When Sn3HfSSe7 in Cm is calculated with rVV10, the bulk modulus is 32 GPa. When Ta7Ir in Pm-3 is calculated with M06-SX, the volume is 17.8 Å³/atom. We ran PET-OMat-S (machine-learned potential) on CaLuSi2 in Amm2 and found that its bulk modulus is 73 GPa. When monoclinic Eu4Sn3S2Te5 in Cm is calculated with DFT-PBEsol, the net moment is 2.00 μB/atom.